{"compound": "MnFeCo3Pd3", "space_group": "P4mm", "method": "PBEsol", "magnetization M [μ_B/atom]": 1.50}